Compound  Symmetry  System  Theory  Result
AgCr₂S₄  No. 141  -  rMS-RPBEl  mean density of states in a window of roughly ±0.4 eV centred on EF 0.369 states/eV per atom; spin polarization near EF 63.73 %; largest atomic spin magnetic moment 2.866 μ_B
RhLaPF  No. 129  neutral La-on-Rh antisite, cell size N_atoms = 32  PBEsol  mean density of states in a window of roughly ±0.4 eV centred on EF 0.454 states/eV per atom
(112̄0) InAu₂SbBi₂ surface  No. 160  9.4 Å thick layer  HSE06  calculated band gap 0.00 eV
YB₆  No. 221  Pb-on-Y substitution, 1 out of 8  HSE06  mean density of states in a window of roughly ±0.4 eV centred on EF 0.110 states/eV per atom
PbCs₂Cl₆  No. 147  neutral Cl monovacancy, cell size N_atoms = 27  TM  total magnetic moment per cell 1 μ_B; largest atomic spin magnetic moment 0.206 μ_B
β-Lu₂Si₂O₇  -  La-on-Lu substitution, 1 out of 6  PBEsol  substitution energy 0.16 eV
Zr3NbCo8  Cm  neutral Zr-on-Co antisite (site 4 of 4), 36-atom cell  r2SCAN  max. displacement of host atoms 0.205 angstrom
layered RhLiO₂  No. 166  neutral Rh-on-Li antisite, cell size N_atoms = 28  v2-sregTM  total magnetic moment per cell 1.999 μ_B; largest atomic spin magnetic moment 1.386 μ_B